Computed values

monoclinic HfO2 (P21/c), N on O's site, on the O site with 3 Hf neighbours at a mean 2.08 Å, net spin 0 μB at charge +1 and 1 μB at charge 0; HSE (remark: one charge is never the lowest (negative U); a lower electronic state was found; from an extrapolated curve; such values missed their lab check); energy released on relaxing charge state 0 from the equilibrium geometry of charge state +1 to its own 4.26 eV
4H-silicon carbide, Rh at an interstitial site, net spin 2 μB at charge +1 and 1 μB at charge 0, in a metastable form at charge 0; r²SCAN (remark: the spin is unsure; such values missed their lab check); energy released on relaxing charge state +1 from the equilibrium geometry of charge state 0 to its own 0.63 eV; energy released on relaxing charge state 0 from the equilibrium geometry of charge state +1 to its own 1.27 eV
c-silicon, Ti at an interstitial site, net spin 3 μB at charge +1 and 2 μB at charge 0; r²SCAN (remark: this level is far from its measurements; such values missed their lab check); energy released on relaxing charge state +1 from the equilibrium geometry of charge state 0 to its own 0.04 eV; Huang–Rhys factor on the q = +1 potential energy surface, starting from the q = 0 structure 1.2; 1D effective phonon energy ħΩ, charge +1, +1/0 CCD 29 meV; energy released on relaxing charge state 0 from the equilibrium geometry of charge state +1 to its own 0.03 eV; Huang–Rhys factor on the q = 0 potential energy surface, starting from the q = +1 structure 1.1; 1D effective phonon energy ħΩ, charge 0, +1/0 CCD 27 meV
wurtzite gallium nitride, complex formed by substitutional Cd on the Ga site and a vacant N site, net spin 0 μB at charge +2 and 1 μB at charge +1; DD-r²SCAN (remark: one charge is never the lowest (negative U); such values missed their lab check); energy released on relaxing charge state +2 from the equilibrium geometry of charge state +1 to its own 0.81 eV; Huang–Rhys factor on the q = +2 potential energy surface, starting from the q = +1 structure 43; 1D effective phonon energy ħΩ, charge +2, +2/+1 CCD 16 meV; energy released on relaxing charge state +1 from the equilibrium geometry of charge state +2 to its own 0.93 eV; Huang–Rhys factor on the q = +1 potential energy surface, starting from the q = +2 structure 45; 1D effective phonon energy ħΩ, charge +1, +2/+1 CCD 18 meV
InGaZnO4 (P2/m), Se on O's site, with its cations ordered, on the O site with 1 Ga + 3 In neighbours at a mean 2.15 Å, net spin 0 μB at charge +4 and 1 μB at charge +3; HSE (remark: it has rearranged away from the named sites; one charge is never the lowest (negative U); an unsure charge correction; from an extrapolated curve; such values missed their lab check); energy released on relaxing charge state +3 from the equilibrium geometry of charge state +4 to its own 1.49 eV; Huang–Rhys factor on the q = +3 potential energy surface, starting from the q = +4 structure 62
beta-Si3N4 (P63/m), Se on N's site, on the N site with 3 Si neighbours at a mean 1.73 Å, net spin 0 μB at charge +1 and 1 μB at charge 0, in a metastable form at charge +1; HSE (remark: one charge is never the lowest (negative U); from an extrapolated curve; such values missed their lab check); energy released on relaxing charge state 0 from the equilibrium geometry of charge state +1 to its own 2.22 eV
alpha-quartz SiO2 (P3221), B on Si's site next to a vacancy of O, net spin 0 μB at charge +1 and 1 μB at charge 0, in a metastable form at charge +1; r²SCAN (remark: such values missed their lab check); energy released on relaxing charge state +1 from the equilibrium geometry of charge state 0 to its own 2.12 eV; energy released on relaxing charge state 0 from the equilibrium geometry of charge state +1 to its own 2.78 eV
diamond-cubic germanium, substitutional Rh dopant, net spin 0 μB at charge +1 and 1 μB at charge 0; HSE (remark: such values missed their lab check); energy released on relaxing charge state +1 from the equilibrium geometry of charge state 0 to its own 0.13 eV; Huang–Rhys factor on the q = +1 potential energy surface, starting from the q = 0 structure 13; 1D effective phonon energy ħΩ, charge +1, +1/0 CCD 11 meV; energy released on relaxing charge state 0 from the equilibrium geometry of charge state +1 to its own 0.08 eV; Huang–Rhys factor on the q = 0 potential energy surface, starting from the q = +1 structure 7.5; 1D effective phonon energy ħΩ, charge 0, +1/0 CCD 10 meV
monoclinic zirconia, substitutional Hg on the Zr site, net spin 0 μB at charge +2 and 1 μB at charge +1; HISS (remark: such values missed their lab check); energy released on relaxing charge state +2 from the equilibrium geometry of charge state +1 to its own 1.16 eV; Huang–Rhys factor on the q = +2 potential energy surface, starting from the q = +1 structure 30; 1D effective phonon energy ħΩ, charge +2, +2/+1 CCD 33 meV; energy released on relaxing charge state +1 from the equilibrium geometry of charge state +2 to its own 1.31 eV; Huang–Rhys factor on the q = +1 potential energy surface, starting from the q = +2 structure 40; 1D effective phonon energy ħΩ, charge +1, +2/+1 CCD 28 meV
α-alumina (R-3c), C at an interstitial site, net spin 0 μB at charge 0 and 1 μB at charge -1; HSE (remark: a lower electronic state was found; such values missed their lab check); energy released on relaxing charge state 0 from the equilibrium geometry of charge state -1 to its own 1.77 eV; Huang–Rhys factor on the q = 0 potential energy surface, starting from the q = -1 structure 33; 1D effective phonon energy ħΩ, charge 0, 0/-1 CCD 47 meV; energy released on relaxing charge state -1 from the equilibrium geometry of charge state 0 to its own 1.74 eV; Huang–Rhys factor on the q = -1 potential energy surface, starting from the q = 0 structure 31; 1D effective phonon energy ħΩ, charge -1, 0/-1 CCD 48 meV